Simulation summary

monoclinic Li₂Ga₂SiS₆ [Cc] by HSE06 hybrid DFT → calculated band gap 3.66 eV
tetragonal Ga₄AlAs₅ [I4̄], biaxial ε∥ = +0.5%, (001) plane by SCAN → electron effective mass 0.06 electron masses
trigonal MgZnTe₂ [P3m1] by DFT (PBEsol) → formation energy -0.59 eV per atom
tetragonal K₂MnCl₄Br₂ [I4/mmm] by N12 → electron effective mass 0.84 electron masses
monoclinic Sr₂ZnPBi [P2₁/m] by r2SCAN meta-GGA → formation energy -1.00 eV per atom
IrO2 [P42/mnm], +2.25% shear strain between [100] and [001] by r2SCAN meta-GGA → density of states within about 0.2 eV of the Fermi level 0.474 states/eV per atom, energy relative to the unstrained cell 1.952 meV/atom, shear stress 2.622 GPa
monoclinic Ba₂GeSe₂S₂ [P2₁/m] by DFT (PBEsol) → formation energy -1.43 eV per atom
rhombohedral NaClF₆ [R3̄] by DFT (PBEsol) (remark: doubtful) → electron effective mass 1.83 electron masses
tetragonal PbCa₂NP [P4/mmm] by r2SCAN meta-GGA → density 5.072 g/cm³, mean distance to the nearest neighbour 2.584 Å, lattice constant a 4.769 Å, lattice constant c 4.784 Å, mean distance from the Pb site to its 2 nearest neighbours 2.392 Å
triclinic As₂SO₂ [P1], P1 configuration, 56% heteroatomic pairs by rev-vdW-DF2 → formation energy -0.88 eV per atom
Rh4AgCu [Amm2], on the lattice of Co4AgCu by HISS → calculated band gap 0.00 eV
orthorhombic IrAsTe [Pca2₁], uniaxial strain ∥ [010]: -2.25%, transverse dimensions constant by mBJ (remark: doubtful) → hole mass (harmonic mean over directions) 0.346 m_e
rhombohedral GaAl₄P₄Bi [R3m] by r2SCAN meta-GGA → density of states within about 0.2 eV of the Fermi level 0.078 states/eV per atom
B2 RhAl [Pm-3m], +1.5% biaxial strain in the (001) plane by AM05 → density of states within about 0.2 eV of the Fermi level 0.353 states/eV per atom, mean Fermi velocity 4.829 10⁵ m/s, energy relative to the unstrained cell 6.682 meV/atom, mean in-plane stress, positive in tension 5.480 GPa
orthorhombic Pd₃S [Cmcm], -1.5% axial strain in the [100] direction by HSE06 hybrid DFT → volume 15.7 Å³ per atom
tetragonal ZrVNi₂Ge₄ [P4mm] by r2SCAN meta-GGA → density of states within about 0.2 eV of the Fermi level 0.464 states/eV per atom, spin polarisation near the Fermi level -30.81 %, largest spin moment on one atom 0.965 μB